rSCAN run on alpha-HGaO2 in Pnma finished: mean electron mass = 0.31 electron masses
LDA (VWN) run on YAlO3 in I4/mcm finished: mean electron mass = 0.63 electron masses
PBE+D3(BJ) run on monoclinic ordered Hf₀.₅Zr₀.₅SSe in No. 8, under uniaxial strain of +2.25% in the [001] direction finished: mean electron mass = 0.49 electron masses
GGA-PBE run on tetragonal Pb₂SrZr₃O₉ in No. 123 (remark: doubtful) finished: mean electron mass = 0.60 electron masses
GGA-PBE run on NaTlI2 in P4/mmm (remark: doubtful) finished: mean electron mass = 0.46 electron masses
GGA-PBEsol run on Al6P5N in P31m finished: mean electron mass = 0.38 electron masses
r²SCAN run on rhombohedral Ca₂SrP₂O₈ in No. 166, ε = +3.6% along [0001], all other strain components zero finished: mean electron mass = 1.61 electron masses
GGA-PBE run on ferroelectric lithium niobate in No. 161, under uniaxial strain of +2.4% in the [0001] direction (remark: doubtful) finished: mean electron mass = 1.16 electron masses
DFT-LDA run on rhombohedral ordered Ba₀.₅Sr₀.₅HfO₃ in No. 160 finished: mean electron mass = 0.45 electron masses
GGA-PBE run on BaPbHf2O6 in Amm2 finished: mean electron mass = 0.91 electron masses
GFN1-xTB (tight binding) run on monoclinic ordered W₀.₅Mo₀.₅S₀.₇₅Se₁.₂₅ in No. 6, -2.4% isotropic strain within the (001) plane finished: mean electron mass = 0.65 electron masses
GGA-PBE run on Na2InClBr2 in P3m1 finished: mean electron mass = 0.84 electron masses
rev-vdW-DF2 run on h-BN in P63/mmc, at 1.5 GPa finished: mean electron mass = 0.47 electron masses
optB88-vdW run on hexagonal GST in No. 164 (remark: doubtful: the k-points may have missed a band edge, or a crossing of bands) finished: mean electron mass = 0.13 electron masses
RPBE run on Pb2SnTiO6 in Amm2 finished: mean electron mass = 0.46 electron masses
GGA-PBEsol run on trigonal Cd₂ZnSe₃ in No. 156, -1.5% isotropic strain within the (112̄0) plane finished: mean electron mass = 0.07 electron masses
r²SCAN run on c-zirconium dioxide finished: mean electron mass = 0.83 electron masses
GGA-PBEsol run on trigonal Pb₂MgBr₆ in No. 164 finished: mean electron mass = 0.53 electron masses
DFT-LDA run on monoclinic HfSiN₂O in No. 8 finished: mean electron mass = 0.98 electron masses
r²SCAN run on tetragonal NaTaSO₂ in No. 123, -1% isotropic strain within the (110) plane finished: mean electron mass = 0.30 electron masses
GGA-PBEsol run on ThPtSn in F-43m finished: mean electron mass = 0.31 electron masses
GGA-PBE run on Ag2CO3 in C2/m, on the lattice of Na2CO3 finished: mean electron mass = 0.46 electron masses
TPSS run on zinc-blende cadmium sulphide, (111) biaxial strain, ε∥ = +3%, ε⊥ = 0 finished: mean electron mass = 0.13 electron masses [measured: unstrained CdS (P63mc): electron mass = 0.21 m_e (average weighted mass)]
GFN1-xTB (tight binding) run on orthorhombic ordered W₀.₇₅Mo₀.₂₅Se₂ in No. 44, -0.75% isotropic strain within the (010) plane (remark: doubtful) finished: mean electron mass = 0.65 electron masses